Simulation summary

We ran PBEsol on an In adatom on Rh(111) and found that its nearest Rh neighbor distance at the minimum-energy binding site is 2.70 Å, its adatom height at the lowest-energy site, relative to the outermost atom of the clean surface is 2.20 Å, its net atomic charge from Bader analysis at the most stable site is 0.48 e, its absolute value of the Hirshfeld-projected spin moment on the adatom, most stable site is 0.00 Bohr magnetons and its energy cost of moving from the fcc to the hcp hollow is -0.018 eV.